LAK + Landauer transport run on Σ21 (4-21)[11-2] symmetric tilt grain boundary in rock-salt TiC (remark: the same calculation in r2SCAN missed its lab check on pure metals' clean boundaries) finished: area-specific resistance = 11.8 fΩ m², mean probability of electron backscattering at the interface = 79.4 %, Landauer–Büttiker conductance per unit area = 0.06730 ×10¹⁵ S/m²
PBEsol on HSE06 geometries run on monoclinic HfO2 (P21/c), Sn on Hf's site, charge +1, spin 1/2, about C1 symmetry, nucleus: Hf with 7 O at 2.04 to 2.24 Å, 2.24 Å from the atom with the most spin finished: integrated spin magnetization in the atom's Voronoi volume = -0.008 electrons
HSE run on a stack of SiO2 on the polar faces of 4H-SiC (model 2), interface 2, the C face, (000-1), of 4H-SiC against SiO2 (remark: one small model of the interface; this method missed its lab check) finished: valence band offset (VBM of 4H-SiC less that of amorphous SiO2) = 2.72 eV, conduction band offset (CBM of amorphous SiO2 less that of 4H-SiC) = 1.62 eV
HSE run on diamond cubic Si, substitutional Mg, charge -1, spin 1/2, about C3v symmetry, nucleus: Mg with 4 Si at 2.49 to 2.66 Å, part of the defect, 2.66 Å from the atom with the most spin finished: C_Q(²⁵Mg) = 14.8 MHz, η_EFG = 0.00, integrated spin magnetization in the atom's Voronoi volume = 0.113 electrons, s-orbital spin population in the atom's PAW sphere = -0.001 electrons, site-projected net spin of p character (PAW sphere) = 0.017 electrons, d-orbital spin population in the atom's PAW sphere = 0.004 electrons